DFT results

Q: What does r2SCAN+rVV10 give for Th3As4 (I-43d) (no spin)?
A: The D_calc is 9.46 g/cm^3 and the cohesive energy is 6.01 eV per atom.

Task: estimate the r2SCAN+U result for BiCuMnGeO6 (Pnma).
Answer: D_calc 6.50 g/cm^3 and energy relative to competing phases 62 meV atom⁻¹

Task: estimate the r²SCAN result for ZnW2O5 (P3m1).
Answer: D_calc 9.61 g/cm^3, energy relative to competing phases 19 meV atom⁻¹, cohesive energy 5.94 eV per atom and density of states at the Fermi energy 0.05 per eV per atom

Q: What does r²SCAN give for monoclinic Pd2CoTe2 (C2)?
A: The D_calc is 8.43 g/cm^3, the energy relative to competing phases is 99 meV atom⁻¹, the cohesive energy is 3.70 eV per atom and the density of states at the Fermi energy is 0.43 per eV per atom.

Q: What does r²SCAN give for orthorhombic RuMoHf (Pmma)?
A: The D_calc is 12.64 g/cm^3, the energy relative to competing phases is 81 meV atom⁻¹, the cohesive energy is 6.59 eV per atom and the density of states at the Fermi energy is 0.27 per eV per atom.

Q: What does r2SCAN+rVV10 give for trigonal GeIrF8 (P3_121)?
A: The D_calc is 5.83 g/cm^3, the energy relative to competing phases is 7 meV atom⁻¹ and the cohesive energy is 3.95 eV per atom.

Q: What does r2SCAN+rVV10 give for monoclinic Ga2CoSe3 (C2/m)?
A: The D_calc is 5.50 g/cm^3, the energy relative to competing phases is 210 meV atom⁻¹, the cohesive energy is 3.56 eV per atom and the density of states at the Fermi energy is 0.37 per eV per atom.

Task: estimate the r²SCAN result for Sc2InN3 (P-3m1) (no spin).
Answer: D_calc 5.79 g/cm^3 and cohesive energy 5.54 eV per atom

Q: What does r²SCAN give for monoclinic Ba3B19O7 (P2_1)?
A: The D_calc is 4.17 g/cm^3, the energy relative to competing phases is 43 meV atom⁻¹ and the cohesive energy is 6.33 eV per atom.

Task: estimate the r²SCAN result for hexagonal Al3CuTi2 (P6_3/mmc).
Answer: D_calc 4.41 g/cm^3, cohesive energy 4.45 eV per atom and density of states at the Fermi energy 0.448 per eV per atom

Task: estimate the r2SCAN+rVV10 result for Y2Sb3 (P4/nmm) (no spin).
Answer: D_calc 6.37 g/cm^3, cohesive energy 4.42 eV per atom and density of states at the Fermi energy 0.559 per eV per atom

Q: What does r2SCAN+U give for rhombohedral InFeMgO4 (R3m)?
A: The D_calc is 5.20 g/cm^3 and the energy relative to competing phases is 31 meV atom⁻¹.

Task: estimate the r2SCAN+rVV10 result for orthorhombic WNiS4 (Ibam).
Answer: D_calc 4.19 g/cm^3, energy relative to competing phases 257 meV atom⁻¹ and cohesive energy 4.70 eV per atom

Q: What does r²SCAN give for ZrRuO4 (P2/c)?
A: The D_calc is 6.16 g/cm^3, the energy relative to competing phases is 155 meV atom⁻¹ and the cohesive energy is 6.20 eV per atom.

Task: estimate the r2SCAN+rVV10 result for Bi2IrVTe6 (R-3m).
Answer: D_calc 8.27 g/cm^3, energy relative to competing phases 78 meV atom⁻¹, cohesive energy 3.56 eV per atom and density of states at the Fermi energy 0.31 per eV per atom

Q: What does r²SCAN give for orthorhombic PtRh5Co4 (Amm2)?
A: The D_calc is 12.04 g/cm^3, the energy relative to competing phases is 42 meV atom⁻¹, the cohesive energy is 5.19 eV per atom and the density of states at the Fermi energy is 0.91 per eV per atom.